{"formula": "trigonal Hf₃Zr₂WSi₆C₁₂", "sg": "#157", "xc": "SCAN+rVV10", "density of states within about 0.4 eV of the Fermi energy [states/eV per atom]": 0.237}
{"formula": "Lu2ScCuO6", "sg": "P-1", "xc": "HSE", "average distance from Sc to its 6 nearest neighbors [Å]": 2.137}
{"formula": "cubic TiRuRhAl(110) surface", "sg": "#216", "case": "4.3 Å slab", "xc": "optB88-vdW", "work function φ [eV]": 4.89}
{"formula": "monoclinic BaV₂O₆(010) surface", "sg": "#12", "case": "3.7 Å slab", "xc": "GGA-PBEsol", "surface energy per unit area [J m⁻²]": 0.28}
{"formula": "monoclinic Ga₄NP₂As", "sg": "#8", "case": "Si at the P position (SiP) (site 2 of 4), 1 of 12 replaced", "xc": "PET-OMAD-S+D3(BJ) (machine-learned potential)", "ΔE_sub [eV]": 1.56}
{"formula": "trigonal TaMo₃S₇Se", "sg": "#156", "case": "neutral Se vacancy defect (VSe), 48-atom host supercell", "xc": "SCAN+rVV10", "density of states within about 0.4 eV of the Fermi energy [states/eV per atom]": 0.223}
{"formula": "tetragonal LaOs₂Cu₂C", "sg": "#123", "xc": "HSE", "density of states within about 0.4 eV of the Fermi energy [states/eV per atom]": 0.512}
{"formula": "tetragonal Pb₂VO₄", "sg": "#139", "xc": "r2SCAN+rVV10", "net magnetization [μB per atom]": 0.14}
{"formula": "tetragonal SiO₂", "sg": "#122", "case": "Sb at the Si position (SbSi), 1 of 16 replaced", "xc": "rev-vdW-DF2", "net spin magnetic moment per cell [μB]": 1, "largest atomic spin magnetic moment [μB]": 0.215}
{"formula": "monoclinic MgAgCl₃(010) surface", "sg": "#11", "case": "13.0 Å slab", "xc": "BEEF-vdW", "ionization potential [eV]": 6.88}
{"formula": "orthorhombic UWC₂(001) surface", "sg": "#62", "case": "5.5 Å slab", "xc": "PBEsol+SOC", "work function φ [eV]": 4.82}
{"formula": "tetragonal Nb₁₄VPt", "sg": "#123", "case": "Mo at the Nb position (Mo_Nb) (site 1 of 5), 1 of 28 replaced", "xc": "r2SCAN+SOC", "density of states within about 0.4 eV of the Fermi energy [states/eV per atom]": 1.032}
{"formula": "cubic TaIrZn₂", "sg": "#216", "xc": "HISS", "calculated lowest direct band-gap energy E_dir [eV]": 1.617, "reciprocal of the direction-averaged inverse hole effective mass [mₑ]": 0.458}
{"formula": "trigonal Y₃NiGa₃Si₂", "sg": "#157", "case": "neutral Si vacancy defect (VSi), 27-atom host supercell", "xc": "r²SCAN", "density of states within about 0.4 eV of the Fermi energy [states/eV per atom]": 0.406}
{"formula": "tetragonal In₈Al(100) surface", "sg": "#139", "case": "5.1 Å slab", "xc": "r²SCAN", "work function φ [eV]": 4.19}
{"formula": "tetragonal NbPd₁₂Sn₃", "sg": "#123", "case": "Sb at the Sn position (SbSn) (site 2 of 2), 1 of 6 replaced", "xc": "r²SCAN", "cell length a [Å]": 3.985, "unit cell dimension c [Å]": 15.99, "mean dopant-site bond length (CN = 12) [Å]": 2.849, "relative change in volume per atom [%]": 0.232}